{"compound": "ordered Ga₀.₂₅Al₀.₇₅N", "space_group": "P4̄3m, cubic", "method": "rVV10", "energy of formation [eV/atom]": -1.3}
{"compound": "monoclinic CoSb2", "space_group": "P21/c", "observed": "formation enthalpy = -54 kJ/mol (298 K)", "method": "GGA-PBEsol", "energy of formation [eV/atom]": -0.2}